BeGeAsP (space group I212121) / r2SCAN (remark: signs depend on the cell's orientation) / second-harmonic generation coefficient d14: -40.0 pm/V
In$_{3}$CrF$_{6}$ (space group No. 148) / r²SCAN+U / average frequency weighted by the In partial VDOS: 70 cm⁻¹ / average frequency weighted by the Cr partial VDOS: 326 cm⁻¹ / average frequency weighted by the F partial VDOS: 250 cm⁻¹
Ga$_{2}$SnTe (space group No. 122) / r²SCAN+rVV10 and r²SCAN / elastic constant C$_{11}$: 70.5 GPa / elastic constant C$_{12}$: 36.6 GPa / elastic constant C$_{13}$: 33.8 GPa / elastic constant C$_{33}$: 71.9 GPa / elastic constant C$_{44}$: 33.7 GPa / elastic constant C$_{66}$: 35.9 GPa
C$_{7}$H$_{7}$KO$_{6}$S (space group No. 2) / r²SCAN+rVV10 / highest phonon frequency ω$_{max}$: 3642 cm⁻¹ / highest Γ-point LO phonon wavenumber: 3641 cm⁻¹ / DOS-weighted average phonon frequency ω$_{av}$: 975 cm⁻¹ / Debye temperature θ$_{D}$ from the average phonon frequency: 1871 K / max. phononic bandgap width: 1213 cm⁻¹ / zero-point energy (ZPE): 181.4 meV atom⁻¹
TiNb$_{3}$Ir$_{4}$ (space group No. 123) / PBEsol+SOC / a-axis plasma energy: 6.3 eV / ω$_{p}$ (E ∥ c): 4.5 eV
MgTi$_{2}$O$_{5}$ (space group No. 15), hole-type charge carriers / HSE06+SOC / Seebeck coefficient α for a doping density of 1e+18/cm³ at 600 K: 788 μV/K / Seebeck coefficient α for a doping density of 1e+19/cm³ at 600 K: 589 μV/K / Seebeck coefficient α for a doping density of 1e+20/cm³ at 600 K: 392 μV/K / Seebeck coefficient α for a doping density of 1e+21/cm³ at 600 K: 204 μV/K
BaAl2GeS6 (space group P1), electrons / r²SCAN+SOC / Seebeck coefficient α for a doping density of 1e+18/cm³ at room temperature: -636 μV/K / Seebeck coefficient α for a doping density of 1e+19/cm³ at room temperature: -439 μV/K / Seebeck coefficient α for a doping density of 1e+20/cm³ at room temperature: -250 μV/K / Seebeck coefficient α for a doping density of 1e+21/cm³ at room temperature: -89 μV/K
MgCd$_{2}$ZnO$_{4}$ (space group No. 74), n-type conduction / HSE06+SOC / peak relaxation-time-normalized power factor at room temperature: 1.9 ×10¹⁰ W/(m K² s) / peak relaxation-time-normalized power factor at 600 K: 5.4 ×10¹⁰ W/(m K² s) / peak relaxation-time-normalized power factor at 900 K: 9.7 ×10¹⁰ W/(m K² s)
1T-Gd$_{2}$CCl$_{2}$, at 600 kelvin / r²SCAN+rVV10 / wavenumber below which vibrational modes carry 50% of the heat current: 49 cm⁻¹ / wavenumber below which vibrational modes carry 90% of the heat current: 166 cm⁻¹
C$_{6}$H$_{6}$CaCl$_{2}$N$_{2}$O (space group No. 7), n-type conduction / HSE06+SOC / Seebeck coefficient α for a doping density of 1e+18/cm³ at 900 K: -719 μV/K / Seebeck coefficient α for a doping density of 1e+19/cm³ at 900 K: -521 μV/K / Seebeck coefficient α for a doping density of 1e+20/cm³ at 900 K: -322 μV/K / Seebeck coefficient α for a doping density of 1e+21/cm³ at 900 K: -125 μV/K
Rb$_{2}$LiAlBi$_{2}$ (space group No. 72), n-type conduction / r²SCAN+SOC (remark: The undoped crystal's own electrons and holes change the coefficient by 10 μV/K or more up to 10¹⁸ per cm³ at 600 K and up to 10¹⁹ at 900 K, and the second set's often at heavier doping and lower temperature too. Those values hang on the gap, and on giving electrons and holes the same relaxation time. r2SCAN usually makes a gap too narrow. HSE06 gives these bands a gap of 0.55 eV) / Seebeck coefficient α for a doping density of 1e+18/cm³ at 900 K: -124 μV/K / Seebeck coefficient α for a doping density of 1e+19/cm³ at 900 K: -423 μV/K / Seebeck coefficient α for a doping density of 1e+20/cm³ at 900 K: -306 μV/K / Seebeck coefficient α for a doping density of 1e+21/cm³ at 900 K: -145 μV/K
Bi$_{4}$Se$_{5}$S (space group No. 12), hole-type charge carriers / r²SCAN+SOC (remark: The undoped crystal's own electrons and holes change the coefficient by 10 μV/K or more up to 10²⁰ per cm³ at 300 K, up to 10²¹ at 600 K and up to 10²¹ at 900 K, and the second set's often at heavier doping and lower temperature too. Those values, of which some even have their sign reversed, hang on the overlap, and on giving electrons and holes the same relaxation time. r2SCAN can close a real gap. HSE06 gives these bands a gap of 0.07 eV) / Seebeck coefficient α for a doping density of 1e+18/cm³ at 900 K: -74 μV/K / Seebeck coefficient α for a doping density of 1e+19/cm³ at 900 K: -72 μV/K / Seebeck coefficient α for a doping density of 1e+20/cm³ at 900 K: -50 μV/K / Seebeck coefficient α for a doping density of 1e+21/cm³ at 900 K: 97 μV/K